Calculated properties

gaseous SnMe2(CF3), name: dimethyl(trifluoromethyl)tin; binary-encounter-Bethe (BEB) theory on G0W0 levels//ωB97X-D3(BJ) (remark: not checked against measurements); electron-impact ionisation rate coefficient for Maxwellian electrons at kT = 2 eV 3.8e-16 m³/s; electron-impact ionisation rate coefficient for Maxwellian electrons at kT = 3 eV 2.8e-15 m³/s; electron-impact ionisation rate coefficient for Maxwellian electrons at kT = 5 eV 1.8e-14 m³/s; electron-impact ionisation rate coefficient for Maxwellian electrons at kT = 10 eV 9.6e-14 m³/s
Si(100)-(2×1), with one F on each dimer atom, etch step (*Si)2(*SiF)SiF + CF2(g) → (*Si)(*SiF)SiF-CF2-*Si (CF2 inserting into the Si-Si back bond), 1.18 nm² cell; r²SCAN+rVV10; shorter of the two new Si-C bond lengths in the product 1.89 angstrom; length of the longer of the two newly formed Si-C bonds in the product 1.96 angstrom
H-transfer step from adsorbed CH<sub>3</sub>C(CH)NH<sub>2</sub> to the Pt(111) surface, CH<sub>3</sub>C(CH)NH<sub>2</sub>* → CH<sub>3</sub>C(C)NH<sub>2</sub>* + H*; harmonic transition-state theory on rev-vdW-DF2 (remark: this method missed its lab check on barriers); log10(k<sub>f</sub>/s⁻¹) at 200 °C 10.4; log10(k<sub>f</sub>/s⁻¹) at 300 °C 11.2; log10(k<sub>f</sub>/s⁻¹) at 400 °C 11.7; base-10 logarithm of the per-site reverse rate constant in s⁻¹ at 300 °C and unit coverages 5.0
amorphous indium-zinc oxide (1:2 In:Zn), O atom (neighbours Zn at 1.94 Å (which has 4 O), Zn at 1.97 Å (4 O), Zn at 2.00 Å (4 O), In at 2.19 Å (4 O); 3.15 Å from the defect) at an O vacancy (charge 0; the missing O was bonded to 1 In and 3 Zn; nearest metals Zn at 1.6 Å, In at 1.6 Å, Zn at 2.2 Å, Zn at 2.8 Å and In at 3.3 Å); r²SCAN ΔSCF (remark: not checked against measurements; a learned potential made the glass; it may ionize in a larger cell); E<sub>B</sub>(O 1s) − ⟨E<sub>B</sub>(O 1s, defect-free film)⟩ -0.20 eV
InGaZnO<sub>4</sub> (space group P2/m, no. 10), Zn<sub>Ga</sub>–Mg<sub>Zn</sub> center, cation-ordered structure, total magnetic moment 1 μB for q = 0 and 0 μB for q = -1; HISS (remark: from an extrapolated curve; such barriers missed their lab check, and real ones can be far lower); classical hole capture barrier at charge -1 from the configuration coordinate diagram 0.00 eV
α-cristobalite SiO<sub>2</sub>(101) slab with single (Q3) silanols at a coverage of 4.9 nm⁻², surface O atom (bonded to Si, and to Si of the adsorbate; 0.1 Å above the adsorbate-free surface's top heavy atom) beside the adsorbed product of the step O-SiH(NMe2)2* + H2O2 → O-Si(NMe2)2(OH)* + H2O (earlier: SiH(NMe2)3 binds at O-H and loses NMe2 as HNMe2), 0.61 nm⁻² coverage; PBEsol ΔSCF on r²SCAN+rVV10 geometries (remark: its lab check passed, but had no case like this; the product may have lower forms); E<sub>B</sub>(O 1s) (adsorbate-free surface E<sub>vac</sub> = 0, calibrated to one experimental line) 537.87 eV; O 1s CLS relative to the substrate component -0.08 eV
Au (space group Fm-3m, no. 225), vacancy-assisted chromium migration, replacing gold, with a gold-site vacancy as its partner; PBEsol on r²SCAN geometries (remark: the same calculation in r2SCAN missed its lab check on differences between solutes); E<sub>a</sub> for diffusion, equilibrium c<sub>v</sub> 1.68 eV; activation energy of diffusion at a fixed vacancy concentration 1.02 eV
C (space group Fd-3m), Mg on C's site next to O on C's site, charge -1, spin 1/2, about Cs symmetry, nucleus: C with 4 C at 1.48 to 1.55 Å, 1.48 Å from the atom with the most spin, mean of 2 alike; DD-PBE0 on HSE06 geometries; ¹³C isotropic hyperfine parameter a<sub>iso</sub> -24.9 MHz; axial component b of the carbon-13 hyperfine tensor (A∥ = a + 2b) 1.35 MHz; N↑ − N↓ in the atom's Voronoi cell 0.001 electrons
dissociation of [AsO<sub>2</sub>(C<sub>2</sub>H<sub>3</sub>O<sub>2</sub>)(OH)]⁻ into [AsO<sub>3</sub>(C<sub>2</sub>H<sub>3</sub>O<sub>2</sub>)]²⁻ and H⁺ in water, ligand, in any protonation state: acetate; LC-ωPBE-D3(BJ)/SMD//B3LYP-D4 with no outer waters and a literature proton hydration energy (remark: the same calculation in ωB97M-V/SMD missed its lab check; the method's mean absolute error on like measurements is 4.1 log units); dissociation constant (pKa, 25 °C) 13.5
bare GaN(10-10), Si atom (bonded to N and 3 C) of intact adsorbed SiMe3(NMe2), coverage 1.01 per nm²; r²SCAN on r²SCAN+rVV10 geometries (remark: at best metastable, as a reacted form is lower); Bader atomic charge q(Si) in the electronic ground state 2.83 e; Si Bader charge (core-hole state, incl. hole charge) 1.99 e; Bader electrons gained by the adsorbate upon core-hole creation (overestimates the charge transfer) 0.16
H-terminated Ge(111) (one H per top Ge atom) with 4.8 H per nm² replaced by Br, surface unit cell of 1.25 nm²; r²SCAN+rVV10; number of back bonds broken in the simulation cell 0
TiTaN<sub>2</sub> (space group I4<sub>1</sub>/amd, no. 141), hydrogen trapped by the tantalum vacancy; r2SCAN (remark: not checked against measurements; the real crystal is probably full of vacancies, unlike this ideal one; the lone vacancy reconstructs, with one Ti atom moved from its own site to a site of Ta); log₁₀ c<sub>v</sub> for 50% H trapping at 100 °C (c<sub>v</sub> in vacancies per host atom) -12.7; log₁₀ c<sub>v</sub> for 50% H trapping at 400 °C (c<sub>v</sub> in vacancies per host atom) -7.3; log₁₀ c<sub>v</sub> for 50% H trapping at 800 °C (c<sub>v</sub> in vacancies per host atom) -4.8